Simulation summary

DFT (LDA) gives tetragonal PdGeSi (#107) a density of electronic states g(E) within roughly 0.2 eV on either side of the Fermi level of 0.477 states/eV per atom and an avg. Fermi velocity v_F of 7.993 10⁵ m/s. BEEF-vdW predicts that Sc2O (P63mc) (on the lattice of Sc2N) has a density of electronic states g(E) within roughly 0.2 eV on either side of the Fermi level of 0.998 states/eV per atom. HISS gives LaGa6Pd (P4/mmm) (remark: doubtful) a density of electronic states g(E) within roughly 0.2 eV on either side of the Fermi level of 0.231 states/eV per atom. DFT-HSE06 predicts that Y3InO (Pm-3m) has a density of electronic states g(E) within roughly 0.2 eV on either side of the Fermi level of 0.418 states/eV per atom. DFT-PBEsol gives tetragonal Y3Cu2Ag (#123) (with the lattice vectors of Y3Au2Ag) a density of electronic states g(E) within roughly 0.2 eV on either side of the Fermi level of 0.603 states/eV per atom, a Drude plasma energy ħω_p averaged over directions of 4.463 eV, a ħω_p,ab of 4.601 eV, a Drude ħω_p (c-axis component) of 4.172 eV, a directionally averaged resistivity–mean free path product of 13.65 10⁻¹⁶ Ω m² and a bulk resistivity × MFP, basal plane of 12.64 10⁻¹⁶ Ω m². rev-vdW-DF2 predicts that tetragonal La2Rh4CuNiB2 (#139) has a density of electronic states g(E) within roughly 0.2 eV on either side of the Fermi level of 0.486 states/eV per atom. DFT-r2SCAN gives YCoAl5 (P4/mmm) (+2% uniaxial strain along [100]) a density of electronic states g(E) within roughly 0.2 eV on either side of the Fermi level of 0.260 states/eV per atom, a total energy per atom referenced to zero strain of 4.056 meV per atom and a σ (uniaxial, tension positive) of 3.866 GPa. HSE12s gives MnNi2Ga (Fm-3m) a density of electronic states g(E) within roughly 0.2 eV on either side of the Fermi level of 0.126 states/eV per atom, a spin polarization around the Fermi energy of 65.42 % and a maximum site-projected spin moment of 4.252 Bohr magnetons. In the lab, it shows an ordered moment of 3.05 μB (for Mn, 220 K, powder neutron diffraction). DFT-HSE06 predicts that rhombohedral KCu4P3 (#166) has a density of electronic states g(E) within roughly 0.2 eV on either side of the Fermi level of 0.350 states/eV per atom. HISS gives trigonal ZrHf3Al2C2 (#156) a density of electronic states g(E) within roughly 0.2 eV on either side of the Fermi level of 0.233 states/eV per atom. OFR2 predicts that cubic Ti6PdPt (#200) has a density of electronic states g(E) within roughly 0.2 eV on either side of the Fermi level of 1.258 states/eV per atom. WC gives hexagonal La2CdCuSi2 (#187) a density of electronic states g(E) within roughly 0.2 eV on either side of the Fermi level of 0.801 states/eV per atom. DFT-PBEsol predicts that Ca2AuMg (P4/mmm) has a density of electronic states g(E) within roughly 0.2 eV on either side of the Fermi level of 0.795 states/eV per atom, an avg. Fermi velocity v_F of 4.850 10⁵ m/s, a Voigt–Reuss–Hill shear modulus of 18.16 GPa, a modulus of elasticity (Hill average) of 47.08 GPa, a C11 of 62.08 GPa and a C12 of 18.07 GPa. r2SCAN+rVV10 predicts that trigonal ZrNiAuAl (#164) has a density of electronic states g(E) within roughly 0.2 eV on either side of the Fermi level of 0.456 states/eV per atom. DFT-r2SCAN predicts that orthorhombic Sc4NSe3 (#65) has a density of electronic states g(E) within roughly 0.2 eV on either side of the Fermi level of 0.409 states/eV per atom. vdW-DF3-opt2 predicts that rhombohedral SnCd3SeTe3 (#160) (with the lattice vectors of SnGe3SeTe3) has a density of electronic states g(E) within roughly 0.2 eV on either side of the Fermi level of 0.161 states/eV per atom.